(101) surface of α-cristobalite SiO2 with 4.9 Q³ silanols/nm², band of the O-C stretch of CH2 bonded to C and O (mixed with the C-C stretch of CH3 bonded to C; the 3rd highest in wavenumber of 3 such; one mode per cell) at the reacting site after the step O-H* + Hf(OEt)4 → O-Hf(OEt)3* + EtOH, slab model with a cell area of 1.6 nm² / rev-vdW-DF2 (remark: such values missed their lab check in r2SCAN+rVV10; the product may have lower forms) / harmonic frequency: 1048 cm-1